{"compound": "trigonal Al3As2P", "space_group": "P-3m1", "method": "r²SCAN", "Hill shear modulus [GPa]": 47.98, "Hill-averaged Young's modulus [GPa]": 123.5, "elastic constant C11 [GPa]": 158.5, "elastic constant C12 [GPa]": 62.60, "elastic constant C13 [GPa]": 69.57, "elastic constant C33 [GPa]": 150.3}
{"compound": "tetragonal Co4Ga2MgTa", "space_group": "P4/mmm", "method": "MACE-MPA-0 (machine-learned potential)", "Hill shear modulus [GPa]": 77.83, "Hill-averaged Young's modulus [GPa]": 201.5, "elastic constant C11 [GPa]": 299.6, "elastic constant C12 [GPa]": 64.95, "elastic constant C13 [GPa]": 128.9, "elastic constant C33 [GPa]": 223.8}
{"compound": "Hf3TiO8", "space_group": "Pm-3m", "method": "r2SCAN+D3(BJ)", "Hill shear modulus [GPa]": 106.3, "Hill-averaged Young's modulus [GPa]": 282.9, "Voigt-Reuss-Hill Poisson ratio ν_VRH": 0.331}
{"compound": "monoclinic Br2GaI", "space_group": "C2/m", "method": "MACE-MPA-0+D3(BJ) (machine-learned potential)", "Hill shear modulus [GPa]": 9.57, "Hill-averaged Young's modulus [GPa]": 24.25, "Voigt-Reuss-Hill Poisson ratio ν_VRH": 0.267}
{"compound": "monoclinic C5Mo6", "space_group": "C2/m", "system": "with the lattice vectors of Nb6C5", "method": "SevenNet-l3i5 (machine-learned potential)", "Hill shear modulus [GPa]": 47.07, "Hill-averaged Young's modulus [GPa]": 126.8, "Voigt-Reuss-Hill Poisson ratio ν_VRH": 0.347, "longitudinal wave speed cL in a polycrystal [km/s]": 5.096, "polycrystalline shear wave velocity [km/s]": 2.469, "Debye temperature from elastic wave velocities [K]": 356.6}
{"compound": "hexagonal P2Sc3Sn", "space_group": "P63/mmc", "method": "SevenNet-l3i5 (machine-learned potential)", "Hill shear modulus [GPa]": 29.50, "Hill-averaged Young's modulus [GPa]": 78.81, "elastic constant C11 [GPa]": 107.5, "elastic constant C12 [GPa]": 65.70, "elastic constant C13 [GPa]": 63.54, "elastic constant C33 [GPa]": 120.4}
{"compound": "tetragonal CdV8", "space_group": "I4/mmm", "method": "PET-MAD-S 1.6 (machine-learned potential)", "Hill shear modulus [GPa]": 44.00, "Hill-averaged Young's modulus [GPa]": 119.8, "elastic constant C11 [GPa]": 199.3, "elastic constant C12 [GPa]": 110.9, "elastic constant C13 [GPa]": 117.2, "elastic constant C33 [GPa]": 215.9}
{"compound": "tetragonal CoRu3Ti3W", "space_group": "P4mm", "method": "GGA-PBEsol", "Hill shear modulus [GPa]": 92.39, "Hill-averaged Young's modulus [GPa]": 244.9, "elastic constant C11 [GPa]": 360.5, "elastic constant C12 [GPa]": 117.7, "elastic constant C13 [GPa]": 205.2, "elastic constant C33 [GPa]": 342.7}